Calculated properties

Compound	Symmetry	System	Theory	ρλ figure of merit for basal-plane transport [10⁻¹⁶ Ω m²]	ρ_0λ along c [10⁻¹⁶ Ω m²]	Strain energy per atom [meV/atom]	Stress along the uniaxial loading direction (positive for tension) [GPa]
rock-salt TaC	-	+3.6% uniaxial deformation along [001], cell otherwise fixed	GGA-PBE	7.171	7.451	26.65	20.82
Heusler LiPd2Ge	No. 225	-3% uniaxial deformation along [001], cell otherwise fixed	GGA-PBEsol	7.482	8.193	5.058	-4.487